First-principles data

O₂Po (P6₃/mmc) | DFT (r2SCAN) | density: 4.16 g/cm³ | energy above competing phases: 649 meV/atom | cohesive energy: 3.02 eV/atom | states at Fermi level: 0.74 per eV per atom [observed: O2Po (Fm-3m): density = 8.96 g/cm³]
Ti2NiAl4Si (Pmmm) | DFT (PBEsol) | density: 4.25 g/cm³ | energy above competing phases: 98 meV/atom | states at Fermi level: 0.39 per eV per atom
ZrNbN2 (R-3m) | DFT (r2SCAN) | density: 7.75 g/cm³ | energy above competing phases: 109 meV/atom | cohesive energy: 6.96 eV/atom | states at Fermi level: 0.35 per eV per atom
As₂CaY (R-3m) | DFT (r2SCAN) | density: 4.49 g/cm³ | energy above competing phases: 142 meV/atom | cohesive energy: 4.40 eV/atom | states at Fermi level: 0.68 per eV per atom
Al₂Ba₃Si₃ (Cmcm) | vdW-DF3-opt2 | density: 4.21 g/cm³ | energy above competing phases: 38 meV/atom | states at Fermi level: 0.32 per eV per atom
CoGeO₄Pb (P2₁) | r²SCAN+U | density: 6.30 g/cm³ | energy above competing phases: 15 meV/atom
cubic H₃Sc | DFT (r2SCAN) | density: 2.98 g/cm³ | energy above competing phases: 114 meV/atom | cohesive energy: 3.25 eV/atom | states at Fermi level: 0.19 per eV per atom
P₄Si₂Ta (P-3m1) | r²SCAN+D4 | density: 4.47 g/cm³ | energy above competing phases: 85 meV/atom | states at Fermi level: 0.36 per eV per atom
Cu₂In₂STe₃ (C2) | r²SCAN+rVV10 | density: 5.86 g/cm³ | energy above competing phases: 20 meV/atom | cohesive energy: 3.41 eV/atom
LuO₆PrTe (I4) | r²SCAN0 | density: 5.80 g/cm³ | energy above competing phases: 194 meV/atom
Co₃Ga₄ (Im-3m) | DFT (r2SCAN) | density: 8.35 g/cm³ | energy above competing phases: 29 meV/atom | cohesive energy: 3.81 eV/atom | states at Fermi level: 0.38 per eV per atom
BeGeP₂ (Pmma) | DFT (r2SCAN) | density: 3.41 g/cm³ | energy above competing phases: 87 meV/atom | cohesive energy: 3.87 eV/atom